At the r2SCAN with HSE06 band edges level, TiRh3 deposited on β-Ga2O3(100) (remark: this method failed its lab check) shows an n-type Schottky barrier of 0.39 eV and a p-type Schottky barrier of 3.80 eV.
At the r2SCAN+rVV10 with HSE06 band edges level, YF3(010) with a Ce(001) overlayer shows an n-type Schottky barrier of 2.51 eV.
According to r2SCAN+rVV10 with HSE06 band edges, the Ru(0001)–1L-SnSe interface (remark: the sheet didn't stay whole; this method failed a lab check: a barrier's change between two contacts, against spectra) has an n-type Schottky barrier of 0.653 eV and a p-type Schottky barrier of 0.892 eV.
At the r2SCAN with HSE06 band edges level, MoAl5 deposited on CdSe(10-10) (remark: this method failed its lab check) shows an n-type Schottky barrier of 0.00 eV and a p-type Schottky barrier of 1.42 eV.
At the r2SCAN with hybrid band edges level, a-Tm0.7Sc0.3O1.5/GaN (remark: a learned potential made the glass; this method failed a lab check: barrier for electrons; 4f levels left out) shows an electron injection barrier of 1.462 eV.
According to r2SCAN with HSE06 band edges, Zr2Pd deposited on Ga2AsSb(110) (remark: this method failed its lab check) has an n-type Schottky barrier of 0.10 eV and a p-type Schottky barrier of 0.31 eV.
At the r2SCAN+rVV10 with HSE06 band edges level, Fm-3m ErSb(100) on P41212 SiO2(001) (remark: this method failed a lab check: a barrier's change between two metals on one substrate; 4f levels left out) shows an n-type Schottky barrier of 2.44 eV and a p-type Schottky barrier of 5.12 eV.
At the r2SCAN+rVV10 with HSE06 band edges level, NdScO3(100) with a Ti2AlC(0001) overlayer (remark: this method failed a lab check: a barrier's change between two metals on one substrate; 4f levels left out) shows an n-type Schottky barrier of 1.29 eV and a p-type Schottky barrier of 4.83 eV.
At the r2SCAN+rVV10 with HSE06 band edges level, CuInSe2(110) with a PdHg(110) overlayer (remark: this method failed a lab check: a barrier's change between two metals on one substrate) shows an n-type Schottky barrier of -0.03 eV and a p-type Schottky barrier of 0.77 eV.
At the r2SCAN with hybrid band edges level, amorphous B0.9Dy0.1O1.5 on 4H-SiC (remark: a learned potential made the glass; this method failed a lab check: barrier for electrons; 4f levels left out) shows an electron injection barrier of 3.117 eV.
According to r2SCAN+rVV10 with HSE06 band edges, MgCO3(10−14) with a Ni(001) overlayer has an n-type Schottky barrier of 2.60 eV.
According to r2SCAN+rVV10 with HSE06 band edges, CaGa4O7(20-1) with a Ta2Ni(110) overlayer (remark: this method failed a lab check: a barrier's change between two metals on one substrate) has an n-type Schottky barrier of 0.49 eV and a p-type Schottky barrier of 4.00 eV.